DFT results

## Al2(CN2)3 in R-3c, no. 167
r²SCAN results
V/N: 10.6 Å3/atom